* tetragonal BaScAl (No. 139): r2SCAN (remark: without LO-TO splitting) highest phonon wavenumber at q = 0 (without LO–TO splitting) 249 cm-1
* rhombohedral SrCaNCl (No. 166): PBEsol (remark: without LO-TO splitting) highest phonon wavenumber at q = 0 (without LO–TO splitting) 478 cm-1